Computed values

According to PBEsol, InSbSe4 (C2/m) (remark: without LO-TO splitting) has a top optical phonon of 210 cm-1.